First-principles data

compound, space group, functional, result
YSc2Ni2, Cmc21, DFT-r2SCAN, elastic stiffness constant C11 91.6 GPa; elastic stiffness constant C12 81.5 GPa; elastic stiffness constant C13 73.3 GPa; elastic stiffness constant C22 121 GPa; elastic stiffness constant C23 62.1 GPa; elastic stiffness constant C33 103 GPa
HgCd4O5, C2/m, DFT-r2SCAN, elastic stiffness constant C11 205 GPa; elastic stiffness constant C12 112 GPa; elastic stiffness constant C13 119 GPa; elastic stiffness constant C22 202 GPa; elastic stiffness constant C23 119 GPa; elastic stiffness constant C33 203 GPa
tetragonal La8Ge5Bi, "I-4, #82", DFT-r2SCAN, elastic stiffness constant C11 96.3 GPa; elastic stiffness constant C12 27.6 GPa; elastic stiffness constant C13 28.3 GPa; elastic stiffness constant C33 103 GPa; elastic stiffness constant C44 25.8 GPa; elastic stiffness constant C66 24.0 GPa
monoclinic Ti5Cu2Ga5, "C2/m, #12", DFT-r2SCAN, elastic stiffness constant C46 0.1 GPa
orthorhombic Nb2Pt3S8, "Pbam, #55", DFT-r2SCAN, elastic stiffness constant C11 40.4 GPa; elastic stiffness constant C12 15.9 GPa; elastic stiffness constant C13 11.5 GPa; elastic stiffness constant C22 57.8 GPa; elastic stiffness constant C23 14.7 GPa; elastic stiffness constant C33 165 GPa
monoclinic Zr2TiN2, "C2/m, #12", DFT-r2SCAN, elastic stiffness constant C46 -5.1 GPa
12442-type KCa2Fe4As4F2, -, DFT-r2SCAN, elastic stiffness constant C11 104 GPa; elastic stiffness constant C12 36.4 GPa; elastic stiffness constant C13 32.3 GPa; elastic stiffness constant C33 68.6 GPa; elastic stiffness constant C44 28.5 GPa; elastic stiffness constant C66 41.0 GPa
Sr2Pd3Zn4Ga, P-4m2, DFT-r2SCAN, elastic stiffness constant C11 108 GPa; elastic stiffness constant C12 38.3 GPa; elastic stiffness constant C13 72.8 GPa; elastic stiffness constant C33 97.0 GPa; elastic stiffness constant C44 24.8 GPa; elastic stiffness constant C66 11.9 GPa
VMnFe4Si2, R-3m, DFT-r2SCAN, elastic stiffness constant C11 453 GPa; elastic stiffness constant C12 154 GPa; elastic stiffness constant C13 130 GPa; elastic stiffness constant C33 458 GPa; elastic stiffness constant C44 127 GPa; elastic stiffness constant C14 -33.3 GPa
hexagonal MgZrSe2, "P6_3/mmc, #194", DFT-r2SCAN, elastic stiffness constant C11 150 GPa; elastic stiffness constant C12 47.4 GPa; elastic stiffness constant C13 62.7 GPa; elastic stiffness constant C33 172 GPa; elastic stiffness constant C44 63.8 GPa
Mg3Au2Al, Immm, DFT-r2SCAN, elastic stiffness constant C44 30.7 GPa; elastic stiffness constant C55 36.2 GPa; elastic stiffness constant C66 37.8 GPa
cubic MoRh7, "Fm-3m, #225", DFT-r2SCAN, elastic stiffness constant C11 451 GPa; elastic stiffness constant C12 205 GPa; elastic stiffness constant C44 201 GPa